First-principles data

The (10-11) surface of MoFe2Ru3 (R-3m) was studied in r2SCAN, where its E$_{surf}$ equals 2.7 J m⁻².
Within r2SCAN, the (12-32) surface of R8 Ge (R-3) is found to have an E$_{surf}$ of 0.8 J m⁻². Measurements on Ge (Fd-3m) find a surface energy of 1.06 J/m² ({111} implied).
monoclinic ordered Sn$_{0.5}$Ge$_{0.5}$(31$\bar{1}$) surface (No. 12) was studied in r2SCAN, where its E$_{surf}$ equals 0.8 J m⁻².
Within r2SCAN, cubic Zr$_{4}$CoPd$_{4}$Sn$_{4}$(100) surface (No. 215) is found to have an E$_{surf}$ of 1.6 J m⁻².
Within PBEsol, the (10-12) surface of ZrNb3Fe8 (P3m1) is found to have an E$_{surf}$ of 3.2 J m⁻².
hexagonal NaZnP(11$\bar{2}$4) surface (No. 194) was studied in r2SCAN, where its E$_{surf}$ equals 0.7 J m⁻².
tetragonal CoPd$_{6}$AuSe$_{4}$S$_{4}$(001) surface (No. 81) was studied in PBEsol, where its E$_{surf}$ equals 0.7 J m⁻².
Within r2SCAN, tetragonal manganese orthosilicate(101) surface (No. 122) is found to have an E$_{surf}$ of 1.1 J m⁻².
orthorhombic dichromium phosphide(110) surface (No. 58) was studied in r2SCAN, where its E$_{surf}$ equals 1.6 J m⁻².
monoclinic CsFeSe$_{2}$(10$\bar{1}$) surface (No. 15) was studied in r2SCAN, where its E$_{surf}$ equals 0.3 J m⁻².
orthorhombic CdBiAs(110) surface (No. 24) was studied in r²SCAN+rVV10, where its E$_{surf}$ equals 0.5 J m⁻².
hexagonal U$_{2}$ZnGa$_{3}$(20$\bar{2}$1) surface (No. 194) was studied in r2SCAN, where its E$_{surf}$ equals 1.3 J m⁻².